Simulation summary

At the r²SCAN level, a free-standing 0.46 nm diameter [100] nanowire of Nb (space group Im-3m) (3 atoms per repeat) (remark: not checked against measurements; magnetic here, unlike the bulk, perhaps spuriously) shows an energy per atom relative to the bulk crystal at 0 K of 2.553 eV per atom and a surface excess energy based on nominal area at 0 K of 2.56 J m⁻².

According to r²SCAN, an unsupported (10-10) film with a thickness of 1.84 nm, made of trigonal Cu2Al3 (space group P-3m1, trigonal) (16 atomic layers, symmetric Al termination) (remark: not checked against measurements) has an energy per atom relative to the bulk crystal at 0 K (excess atoms referenced to Al metal) of 0.140 eV per atom and a 0 K surface excess energy per nominal area with a metallic Al reservoir for off-stoichiometric atoms of 1.42 J m⁻².

According to PBEsol on rescaled r2SCAN geometries, an isolated [0001] nanowire with a diameter of 0.98 nm, made of hexagonal Al3Ir (space group P63/mmc, hexagonal) (Al28Ir10 per period, 38 atoms in total) (remark: not checked against measurements; partly reconstructed from the ideal cut; run without spin, though it may be magnetic) has an energy per atom relative to the bulk crystal at 0 K (excess atoms referenced to Ir metal) of 0.638 eV per atom and a 0 K surface excess energy per nominal area with a metallic Ir reservoir for off-stoichiometric atoms of 1.63 J m⁻².

At the r²SCAN level, an isolated [001] nanowire with a diameter of 0.63 nm, made of tetragonal Al3Hf (space group I4/mmm, tetragonal) (D0_22, 16-atom repeat unit (Al12Hf4)) (remark: not checked against measurements; partly reconstructed from the ideal cut; magnetic here, unlike the bulk, perhaps spuriously) shows an energy per atom relative to the bulk crystal at 0 K of 1.277 eV per atom and a surface excess energy based on nominal area at 0 K of 1.88 J m⁻².